Calculated properties

Task: estimate the PBEsol ΔSCF on HSE06 geometries result for a Si atom (bonded to 1 O at 1.66 Å and 3 Si at 2.34 to 2.46 Å; 2.9 Å from the defect's centre; 2.0 Å into the Si from the interface) at interstitial H (charge 0; spin moment 1 μB; 0.1 Å into the Si from the interface) in a stack of model 2 of the SiO<sub>2</sub>/Si(001) interface (remark: atoms' shifts narrowly missed their lab check; one small model of the interface; the frozen core made Si's shifts 12% too large in test molecules).
Answer: initial-state contribution to the Si 2p core-level shift relative to the mean line position inside the defect-free Si 0.92 eV and contribution of final-state effects to ΔE<sub>B</sub>(Si 2p), measured from the mean E<sub>B</sub> inside the Si without the defect 0.20 eV

Q: What does r²SCAN ΔSCF give for a Te substitutional in elemental silicon (Si) (charge 0, atom: Si with 3 Si at 2.34 Å and 1 Te at 2.64 Å, 2.6 Å from the defect) (remark: such values missed their lab check; one k-point can split like atoms by about 0.3 eV; the frozen core may make Si's shifts 10 to 20% too large)?
A: The initial-state term of ΔE<sub>B</sub>(Si 2p) (defective minus perfect crystal) is 0.67 eV.

Q: What does PBEsol ΔSCF on HSE06 geometries give for a Si atom (bonded to 4 C at 1.83 to 1.88 Å; 2.6 Å from the defect's centre; 5.1 Å into the 4H-SiC from the interface) at interstitial C (charge +1; spin moment 1 μB; 7.3 Å into the 4H-SiC from the interface) in a stack of SiO2 on 4H-SiC(11-20) (remark: atoms' shifts narrowly missed their lab check; one small model of the interface; the frozen core made Si's shifts 12% too large in test molecules)?
A: The initial-state term of ΔE<sub>B</sub>(Si 2p) relative to the same atom in the defect-free model is 0.43 eV and the final-state contribution to the Si 2p core-level shift relative to the same atom without the defect is -0.08 eV.